r2SCAN+rVV10 predicts that Cs2TlCl6 (cesium thallium chloride) (Fm-3m) has a formation energy from the elements of -1.49 eV/atom.
DFT (r2SCAN) predicts that Y2IrGe4 (yttrium iridium germanide) (Amm2) has a formation energy from the elements of -0.70 eV/atom.
hybrid DFT (HSE06) gives LiLu3O5 (lithium lutetium oxide) (P-1) a formation energy from the elements of -3.33 eV/atom.
r2SCAN+D4 predicts that (S2F3)(AsF6) (P1) has a formation energy from the elements of -1.82 eV/atom.
DFT (r2SCAN) predicts that Mn7O12 (P-1) has a formation energy from the elements of -2.03 eV/atom.
DFT (r2SCAN) gives PaPt2In intermetallic (P6_3/mmc) a formation energy from the elements of -0.91 eV/atom.
r2SCAN+rVV10 predicts that NbI4Cl (I4) has a formation energy from the elements of -0.68 eV/atom.
r2SCAN+rVV10 gives Ag2BeI4 (silver beryllium iodide) (I-42m) a formation energy from the elements of -0.38 eV/atom.
r2SCAN+rVV10 gives Sc2OTe2 (I4/mmm) a formation energy from the elements of -2.07 eV/atom.
DFT (r2SCAN) predicts that Na2HgCl4 (Pbam) has a formation energy from the elements of -1.52 eV/atom.
DFT (r2SCAN) predicts that LiGaGe2 (C2221) has a formation energy from the elements of -0.19 eV/atom.
DFT (r2SCAN) predicts that Th3Co3Sb4 (I-43d) has a formation energy from the elements of -0.71 eV/atom.
r2SCAN+rVV10 predicts that La3TiBi5 intermetallic (P6_3/mcm) has a formation energy from the elements of -0.97 eV/atom.
r2SCAN+rVV10 gives Cs3Zn4Sb5O18 (C2) a formation energy from the elements of -1.68 eV/atom.
DFT (r2SCAN) gives TiSiO4 (F-43m) a formation energy from the elements of -3.09 eV/atom.
DFT (r2SCAN) predicts that Li2Ti2O5 (Imma) (no spin) has a formation energy from the elements of -2.92 eV/atom.
DFT (r2SCAN) predicts that CaZn2F6 (P42/mnm) has a formation energy from the elements of -3.10 eV/atom.
DFT (r2SCAN) gives CrPtSb (chromium platinum antimonide) (F-43m) a formation energy from the elements of -0.34 eV/atom.
DFT (r2SCAN) predicts that Si2B2O7 (C2) (no spin) has a formation energy from the elements of -2.75 eV/atom.
r2SCAN+rVV10 predicts that Cd2Mn3S5 (cadmium manganese sulfide) (R3m) has a formation energy from the elements of -0.96 eV/atom.
DFT (r2SCAN) gives TaFe3 intermetallic (Fm-3m) a formation energy from the elements of -0.01 eV/atom.
DFT (r2SCAN) predicts that Cs2Ag3HfF12 (cesium silver hafnium fluoride) (R-3m) has a formation energy from the elements of -2.49 eV/atom.
DFT (r2SCAN) gives BaNiO2 (barium nickel oxide) (Cmcm) a formation energy from the elements of -2.06 eV/atom.
DFT (r2SCAN) gives LaPtAu (P63/mmc) a formation energy from the elements of -0.97 eV/atom.